| compound | space group | theory | result |
|---|---|---|---|
| SnSiO4 | F-43m | PBEsol | G_VRH 22.69 GPa; isotropic Young's modulus in the Voigt–Reuss–Hill (VRH) scheme 63.66 GPa; elastic stiffness coefficient c11 124.3 GPa; elastic stiffness coefficient c12 101.9 GPa; elastic stiffness coefficient c44 36.27 GPa |
| PtRuNi2Si4 | Pm | r2SCAN | average DOS within approximately ±0.2 eV of the Fermi level 0.267 states/eV per atom |